Simulation summary

r²SCAN gives Mg2SiGeSe6 (R3) a volume of 21.9 Å³ per atom.

r2SCAN+rVV10 predicts that monoclinic NaHgTe (No. 12) has a volume of 31.4 Å³ per atom.